{"formula": "cubic Sn2Ca6NH", "sg": "Fm-3m, no. 225", "case": "temperature: 600, doping: 19", "xc": "r2SCAN meta-GGA", "complexity factor with 10¹⁹ electrons per cm³ at 600 K": 2.2, "ratio of the best axis's peak power factor with electrons at 600 K to the worst axis's at that doping": 1.0, "complexity factor with 10¹⁹ holes per cm³ at 600 K": 3.7, "ratio of the best axis's peak power factor with holes at 600 K to the worst axis's at that doping": 1.0}